DFT results

We ran MACE-MPA-0 (machine-learned potential) on Al2Cu5Ni (R-3m) (-1% isotropic strain within the (11-20) plane) and found that its atomic volume is 12.1 Å3/atom.